Computed values

rhombohedral BiFeO3 (R3c), start: r²SCAN by spin-polarised G0W0 from r2SCAN -> r²SCAN-based G₀W₀ offset of the lowest unoccupied d level above the conduction band edge 0.00 eV